aqueous [BiCl2(H2O)6]⁺, dodecahedral, singlet
functional: B3LYP-D4/C-PCM with 12 explicit outer waters
mean bond length from Bi to Cl: 2.791 Å
mean bond length from Bi to water: 2.596 Å
number of hydrogen bonds donated to the outer waters: 12
number of hydrogen bonds accepted from the outer waters: 8

Si₀.₅Ge₀.₅(100)-2×1 surface with one hydrogen atom bonded to each end of every dimer, inhibitor layer of aniline (bound by aniline → C6H6N* + H*, opening a bond of the surface), cell footprint 1.22 nm²
functional: ωB97M-V//r²SCAN+rVV10
remark: r2SCAN+rVV10 missed its lab check on layers' densities and losses; this layer may not form
reaction energy per added molecule (from 0 to 0.8 per nm²): -0.68 eV
reaction energy per added molecule (from 0.8 to 1.6 per nm²): -1.04 eV
reaction energy per added molecule (from 1.6 to 2.4 per nm²): -0.55 eV
reaction energy per added molecule (from 2.4 to 3.3 per nm²): -0.63 eV